1. RhCl(PF3) adsorbed on Rh(111) already carrying 2.0 CN adsorbates per square nanometre, supercell area of 1.01 nm²: RPBE//rev-vdW-DF2 (remark: the same calculation in rev-vdW-DF2 missed its lab check on clean surfaces) E$_{f}$ [Rh(s)/HCl(g)/HF(g)/PH$_{3}$(g)/H$_{2}$(g) references] -2.33 eV, adsorption energy difference from the bare surface (positive if weaker) -0.49 eV
2. tmm adsorbed on Al-terminated RuAl(100), tmm: trimethylenemethane: optB88-vdW//rev-vdW-DF2 (remark: the same calculation in rev-vdW-DF2 missed its lab check) energy of formation from CH$_{4}$(g) and H$_{2}$(g) 2.43 eV
3. chain-C6 adsorbed on Si-terminated MnP-type RhSi(011) (axes b < a < c), chain-C6: a chain of bare carbon atoms: r²SCAN+rVV10//rev-vdW-DF2 (remark: the same calculation in rev-vdW-DF2 missed its lab check) energy of formation from CH$_{4}$(g) and H$_{2}$(g) 13.22 eV
4. CCCHCC adsorbed on the Al/Ni-terminated NiAl(110) surface: r²SCAN+rVV10//rev-vdW-DF2 (remark: the same calculation in rev-vdW-DF2 missed its lab check) energy of formation from CH$_{4}$(g) and H$_{2}$(g) 9.02 eV
5. CH$_{3}$C(O)$_{2}$CHC(CH$_{3}$)O adsorbate on Ru(0001): RPBE//rev-vdW-DF2 (remark: the same calculation in rev-vdW-DF2 missed its lab check) formation energy referenced to gas-phase CH$_{4}$, H$_{2}$O and H$_{2}$ 7.04 eV
6. SiICH$_{3}$ on Si-terminated Mo$_{3}$Si(110): RPBE//rev-vdW-DF2 (remark: the same calculation in rev-vdW-DF2 missed its lab check) energy of formation from CH$_{4}$(g), SiH$_{4}$(g), HI(g) and H$_{2}$(g) -0.87 eV
7. O_i in a-In-Ga-Zn-O (In:Ga:Zn = 4:2:3), at a site where it rests at charge 0 as a peroxide ion, with O bonded to Ga at 1.96 Å, In at 2.19 Å, and O bonded to In at 2.09 Å, Zn at 2.19 Å, In at 2.64 Å, Fermi level at the conduction band minimum, against ½O2: DFT-HSE06 (remark: a learned potential made the glass; not checked against measurements, and a related check on crystals missed; one site in one model; includes a lasting rearrangement of the glass) formation energy of the defect in the -2 charge state -0.83 eV
8. SiHBr$_{2}$ on Si-terminated TiSi(210) (b < c < a setting): RPBE//rev-vdW-DF2 (remark: the same calculation in rev-vdW-DF2 missed its lab check) formation energy referenced to gas-phase HBr, SiH$_{4}$ and H$_{2}$ -2.02 eV
9. SiHCl adsorbed on Ir(111): optB88-vdW//rev-vdW-DF2 (remark: the same calculation in rev-vdW-DF2 missed its lab check) formation energy referenced to gas-phase SiH$_{4}$, HCl and H$_{2}$ -2.75 eV
10. Al(CH$_{3}$CH(CH$_{2}$)CH$_{3}$)I adspecies on (110)-oriented, aluminum-terminated Al$_{3}$Ti: r²SCAN+rVV10//rev-vdW-DF2 (remark: the same calculation in rev-vdW-DF2 missed its lab check; some starts fell apart, so it may be short-lived) formation energy taking Al(s), CH$_{4}$(g), HI(g) and H$_{2}$(g) as the reference states 0.29 eV
11. surface-bound SiH on silicon-terminated tetragonal WSi$_{2}$(112): RPBE//rev-vdW-DF2 (remark: the same calculation in rev-vdW-DF2 missed its lab check) energy of formation from SiH$_{4}$(g) and H$_{2}$(g) 0.01 eV
12. Al(CH$_{3}$)$_{3}$Cl adsorbate on Mo(321): RPBE//rev-vdW-DF2 (remark: the same calculation in rev-vdW-DF2 missed its lab check; some starts fell apart, so it may be short-lived) formation energy taking Al(s), CH$_{4}$(g), HCl(g) and H$_{2}$(g) as the reference states 0.27 eV
13. interstitial H2O (molecular or as 2 OH) in a-In-Ga-Zn-O with In:Ga:Zn = 1:1:4, at a site beside a void where it rests at charge 0 as two hydroxyls, with O bonded to Zn at 2.06 Å, Zn at 2.14 Å, In at 2.20 Å, and O bonded to Zn at 2.06 Å, In at 2.20 Å, Fermi level at the conduction band minimum, against water vapour: DFT-r2SCAN (remark: a learned potential made the glass; not checked against measurements, and a related check on crystals missed; without dispersion; one site in one model) formation energy of the defect in the 0 charge state -1.44 eV
14. AlCpI adsorbed on Al-terminated Al3Ta(110): r²SCAN+rVV10//rev-vdW-DF2 (remark: the same calculation in rev-vdW-DF2 missed its lab check) formation energy taking Al(s), CH$_{4}$(g), HI(g) and H$_{2}$(g) as the reference states 3.99 eV
15. F_i in a-In-Ga-Zn-O (In:Ga:Zn = 3:1:2), site where it relaxes to a fluoride ion in the -1 charge state, F coordinated to Ga (1.99 Å) and In (2.28 Å), Fermi level at the CBM, relative to ½F$_{2}$: HSE06 (relaxed in HSE06) (remark: a learned potential made the glass; not checked against measurements; one site in one model) formation energy of the defect in the -1 charge state -2.87 eV
16. substitutional chlorine impurity (Cl_O) in amorphous InGaZnO$_{4}$, O site originally coordinated by two Ga (1.83, 1.85 Å) and one Zn (1.96 Å), Fermi level at the CBM, referenced to ½Cl$_{2}$ and ½O$_{2}$: HSE06 (relaxed in HSE06) (remark: a learned potential made the glass; not checked against measurements; one site in one model) formation energy of the defect in the +1 charge state 2.01 eV
17. interstitial H2O (molecular or as 2 OH) in a-In-Ga-Zn-O with In:Ga:Zn = 3:2:1, at a site beside a void where it rests at charge 0 as two hydroxyls, with O bonded to Ga at 1.98 Å, In at 2.23 Å, In at 2.44 Å, and O bonded to Ga at 1.97 Å, In at 2.18 Å, Fermi level at the conduction band minimum, against water vapour: HSE06 (relaxed in HSE06) (remark: a learned potential made the glass; not checked against measurements, and a related check on crystals missed; without dispersion; one site in one model) formation energy of the defect in the 0 charge state -1.03 eV
18. Ti(C2H4)Cl3 adsorbed on Al-terminated γ-TiAl(110): r²SCAN+rVV10//rev-vdW-DF2 (remark: the same calculation in rev-vdW-DF2 missed its lab check; the slab's lower magnetic state isn't used) formation energy taking Ti(s), CH$_{4}$(g), HCl(g) and H$_{2}$(g) as the reference states -4.12 eV
19. Cl-covered (8.6 atoms/nm²), Al/Sc-terminated Al$_{3}$Sc(111) surface with one H adatom added, 1.16 nm² surface supercell: rev-vdW-DF2 (remark: this method missed its lab check on clean surfaces) ΔE$_{form}$, H$_{2}$(g) reference -0.29 eV, adsorption energy difference from the bare surface (positive if weaker) 0.14 eV
20. N$_{2}$_i molecule in a-In-Ga-Zn-O at an In:Ga:Zn atomic ratio of 2:1:2, site-averaged next to voids, Fermi level at E$_{c}$, reference state: gaseous N$_{2}$: HISS (remark: a learned potential made the glass; not checked against measurements; without dispersion) formation energy of the defect in the 0 charge state 1.12 eV
21. cyclo-CCHCH(O)CHCHCH adsorption structure on W(110): RPBE//rev-vdW-DF2 (remark: the same calculation in rev-vdW-DF2 missed its lab check) formation energy referenced to gas-phase H$_{2}$O, CH$_{4}$ and H$_{2}$ 6.64 eV
22. BC adsorbed on the Al/Co-terminated CoAl(110) surface: rev-vdW-DF2 (remark: this method missed its lab check) formation energy referenced to gas-phase BH$_{3}$, CH$_{4}$ and H$_{2}$ 1.22 eV
23. SiH$_{2}$SiH$_{2}$ adsorbed on the (010) surface of NiSi with mixed Ni/Si termination (lattice parameters b < a < c): r²SCAN+rVV10//rev-vdW-DF2 (remark: the same calculation in rev-vdW-DF2 missed its lab check; some starts fell apart, so it may be short-lived) energy of formation from SiH$_{4}$(g) and H$_{2}$(g) -1.69 eV
24. N_O in amorphous In-Ga-Zn-O (In:Ga:Zn = 3:1:1), oxygen position formerly bound to four indium atoms at 2.10, 2.18, 2.23 and 2.40 Å, Fermi level at the bottom of the conduction band, relative to half a molecule each of N$_{2}$ and O$_{2}$: HSE06 (relaxed in HSE06) (remark: a learned potential made the glass; not checked against measurements, and a related check on crystals missed; one site in one model) formation energy of the defect in the +1 charge state 6.05 eV, formation energy of the defect in the -1 charge state 3.77 eV